First-principles data

With r2SCAN+U, we obtain for MnAl2Sb2(PO4)6 in P2_1/c an E_f of -2.46 eV/atom.

With DFT-r2SCAN, we obtain for SrRhSn in P4/nmm an E_f of -0.68 eV/atom.

With DFT-r2SCAN, we obtain for Ba2Pd3Ga4Ge in P-4m2 an E_f of -0.63 eV/atom.

With DFT-r2SCAN, we obtain for Y3ZnAl2 in P-3m1 an E_f of -0.43 eV/atom.

Calculations on AgPdF4 in I4/mcm with DFT-r2SCAN yield an E_f of -1.38 eV/atom.

Calculations on PmDyV2O8 in I-4m2 with DFT-r2SCAN yield an E_f of -3.29 eV/atom.

With DFT-r2SCAN, we obtain for LiPr(CO3)2 in C2/c an E_f of -2.31 eV/atom.

With DFT-r2SCAN, we obtain for Zr2SnN in P6_3/mmc an E_f of -1.22 eV/atom.

With r2SCAN+rVV10, we obtain for SrMg5Br12 in C2/m an E_f of -1.80 eV/atom.

With DFT-r2SCAN, we obtain for CaAu9Al2 in I41/amd an E_f of -0.36 eV/atom.

With r2SCAN+rVV10, we obtain for C20H10O4 in P-1 an E_f of -0.09 eV/atom.

With DFT-r2SCAN, we obtain for Mg2Rh9Ir in P4/mmm an E_f of -0.14 eV/atom.